Ti5As3 [P63/mcm] by DFT (PBEsol) → calculated band gap E$_g$ 0.00 eV
CoPd$_2$ [I4/mmm] by HSE06 hybrid DFT → calculated band gap E$_g$ 0.00 eV
orthorhombic-I HfO2 [Pbca], +1.5% shear strain between [001] and [010] by AK13 → calculated band gap E$_g$ 5.21 eV [measured: unstrained HfO2 (monoclinic, P21/c): band gap 6.0 eV (approximate)]
Fe4Si3Ge3 [C222], -1.5% uniaxial strain along [001] by r2SCAN meta-GGA → calculated band gap E$_g$ 0.23 eV
Pb$_4$SnSe$_3$Te$_2$ [I4mm], +2% (001) biaxial strain by sX-LDA → calculated band gap E$_g$ 0.58 eV
MgAl2Se2S2 [C2] by HSE06 hybrid DFT → calculated band gap E$_g$ 3.57 eV
MgCdZn$_4$Se$_6$ [P3m1] by r2SCAN meta-GGA → calculated band gap E$_g$ 1.50 eV
Sc$_2$S$_2$Se [R$\bar{3}$m] by HSE06+D3(BJ) → calculated band gap E$_g$ 2.55 eV
LuGa$_3$ [I4/mmm] by r2SCAN-L → calculated band gap E$_g$ 0.00 eV [measured: LuGa3 (Pm-3m): band gap 0 eV (a metal, no gap)]
Mg$_4$Pt$_2$GaPb [P$\bar{6}$m2] by r2SCAN meta-GGA → calculated band gap E$_g$ 0.00 eV
Cd$_2$Hg$_3$Se$_2$TeS$_2$ [Pm], under an applied pressure of 4.5 GPa by HSE06 hybrid DFT → calculated band gap E$_g$ 0.64 eV
In3GaTeS3 [Pm], +1% biaxial strain in the (001) plane by MS-PBEl → calculated band gap E$_g$ 1.38 eV